Calculated properties

PET-OMat-S (machine-learned potential) predicts that the V-Pd-Ag compound VPd2Ag (P4/mmm) has a modulus of rigidity (Hill average) of 50.67 GPa, an isotropic Young's modulus in the Voigt–Reuss–Hill (VRH) scheme of 134.9 GPa, an elastic modulus C11 of 220.6 GPa, an elastic modulus C12 of 62.00 GPa, an elastic modulus C13 of 112.5 GPa and an elastic modulus C33 of 181.7 GPa.
GGA-PBEsol gives Al2AsSb (P3m1) a modulus of rigidity (Hill average) of 31.91 GPa, an isotropic Young's modulus in the Voigt–Reuss–Hill (VRH) scheme of 81.45 GPa, an elastic modulus C11 of 107.0 GPa, an elastic modulus C12 of 41.24 GPa and an elastic modulus C13 of 30.99 GPa.
PET-OMAD-S (machine-learned potential) gives In4N3Te (Pm-3m) a modulus of rigidity (Hill average) of 54.43 GPa, an isotropic Young's modulus in the Voigt–Reuss–Hill (VRH) scheme of 136.0 GPa, a maximum zone-centre phonon frequency ω_max of the modelled cell of 311.0 1/cm, a polycrystalline Poisson's ratio ν (Hill average) of 0.249, a longitudinal acoustic velocity (polycrystalline average) of 4.677 km s⁻¹ and a vt (polycrystal) of 2.702 km s⁻¹.
vdW-DF3-opt1 predicts that potassium cadmium phosphide (KCdP) (P63/mmc) has a modulus of rigidity (Hill average) of 22.82 GPa, an isotropic Young's modulus in the Voigt–Reuss–Hill (VRH) scheme of 55.98 GPa, an elastic modulus C11 of 102.6 GPa, an elastic modulus C12 of 38.78 GPa and an elastic modulus C13 of 12.87 GPa.
PET-MAD-S 1.6 (machine-learned potential) predicts that ordered Cs0.5Rb0.5AuBrF2 (Cm) has a modulus of rigidity (Hill average) of 6.36 GPa, an isotropic Young's modulus in the Voigt–Reuss–Hill (VRH) scheme of 16.44 GPa, a polycrystalline Poisson's ratio ν (Hill average) of 0.293, a longitudinal acoustic velocity (polycrystalline average) of 2.038 km s⁻¹, a vt (polycrystal) of 1.103 km s⁻¹ and a Debye temperature ΘD from the average sound velocity of 122.2 K.
PET-OMAD-S (machine-learned potential) predicts that titanium ruthenium germanide (TiRu2Ge) (P4/mmm) has a modulus of rigidity (Hill average) of 117.4 GPa, an isotropic Young's modulus in the Voigt–Reuss–Hill (VRH) scheme of 299.4 GPa, an elastic modulus C11 of 368.4 GPa, an elastic modulus C12 of 170.8 GPa, an elastic modulus C13 of 128.9 GPa and an elastic modulus C33 of 404.9 GPa.
PET-OMAD-S (machine-learned potential) predicts that the Ti-Co-Bi compound TiCoBi (F-43m) has a modulus of rigidity (Hill average) of 55.09 GPa, an isotropic Young's modulus in the Voigt–Reuss–Hill (VRH) scheme of 145.0 GPa, an elastic modulus C11 of 239.2 GPa, an elastic modulus C12 of 77.58 GPa, an elastic modulus C44 of 42.43 GPa and a polycrystalline Poisson's ratio ν (Hill average) of 0.316.
GGA-PBEsol gives lead cadmium telluride (Pb3CdTe4) (C2/m) a modulus of rigidity (Hill average) of 20.14 GPa, an isotropic Young's modulus in the Voigt–Reuss–Hill (VRH) scheme of 52.87 GPa, a polycrystalline Poisson's ratio ν (Hill average) of 0.312, a longitudinal acoustic velocity (polycrystalline average) of 3.011 km s⁻¹ and a vt (polycrystal) of 1.573 km s⁻¹.
rVV10 predicts that ordered ZrS1.5Te0.5 (Pmn21) has a modulus of rigidity (Hill average) of 15.38 GPa, an isotropic Young's modulus in the Voigt–Reuss–Hill (VRH) scheme of 39.53 GPa and a polycrystalline Poisson's ratio ν (Hill average) of 0.285.
MACE-MPA-0 (machine-learned potential) gives InSSeZr (R3m) a modulus of rigidity (Hill average) of 11.91 GPa, an isotropic Young's modulus in the Voigt–Reuss–Hill (VRH) scheme of 30.99 GPa, an elastic modulus C11 of 80.24 GPa, an elastic modulus C12 of 24.60 GPa, an elastic modulus C13 of 7.40 GPa and an elastic modulus C33 of 29.24 GPa.
MACE-MPA-0 (machine-learned potential) predicts that yttrium scandium indium nitride (YScIn2N4) (C2/m) has a modulus of rigidity (Hill average) of 76.99 GPa, an isotropic Young's modulus in the Voigt–Reuss–Hill (VRH) scheme of 195.2 GPa, a polycrystalline Poisson's ratio ν (Hill average) of 0.268, a longitudinal acoustic velocity (polycrystalline average) of 6.038 km s⁻¹, a vt (polycrystal) of 3.401 km s⁻¹ and a Debye temperature ΘD from the average sound velocity of 478.1 K.
GGA-PBEsol predicts that AgNaSiTe4Zn (I-4) has a modulus of rigidity (Hill average) of 3.93 GPa, an isotropic Young's modulus in the Voigt–Reuss–Hill (VRH) scheme of 11.39 GPa, an elastic modulus C11 of 53.84 GPa, an elastic modulus C12 of 34.22 GPa, an elastic modulus C13 of 32.24 GPa and an elastic modulus C33 of 36.40 GPa.
GGA-PBEsol predicts that zinc thallium tin arsenide (ZnTl2SnAs4) (I-42m) has a modulus of rigidity (Hill average) of 24.97 GPa, an isotropic Young's modulus in the Voigt–Reuss–Hill (VRH) scheme of 64.72 GPa, an elastic modulus C11 of 73.67 GPa, an elastic modulus C12 of 42.65 GPa, an elastic modulus C13 of 42.02 GPa and an elastic modulus C33 of 75.20 GPa.
PET-OMat-S+D3(BJ) (machine-learned potential) predicts that HfZr2S4Se2 (P-3m1) has a modulus of rigidity (Hill average) of 27.78 GPa, an isotropic Young's modulus in the Voigt–Reuss–Hill (VRH) scheme of 67.97 GPa, an elastic modulus C11 of 127.6 GPa, an elastic modulus C12 of 31.43 GPa, an elastic modulus C13 of 10.17 GPa and an elastic modulus C33 of 52.04 GPa.
rigid-ion Morse (force field) predicts that barium orthogermanate (Fddd) has a modulus of rigidity (Hill average) of 10.49 GPa, an isotropic Young's modulus in the Voigt–Reuss–Hill (VRH) scheme of 29.54 GPa, a polycrystalline Poisson's ratio ν (Hill average) of 0.408, a longitudinal acoustic velocity (polycrystalline average) of 3.615 km s⁻¹, a vt (polycrystal) of 1.426 km s⁻¹ and a Debye temperature ΘD from the average sound velocity of 180.6 K.
SevenNet-l3i5+D3(BJ) (machine-learned potential) predicts that ClO3ScSr2 (P4/nmm) has a modulus of rigidity (Hill average) of 42.34 GPa, an isotropic Young's modulus in the Voigt–Reuss–Hill (VRH) scheme of 108.0 GPa, an elastic modulus C11 of 141.8 GPa, an elastic modulus C12 of 67.94 GPa, an elastic modulus C13 of 46.60 GPa and an elastic modulus C33 of 120.2 GPa.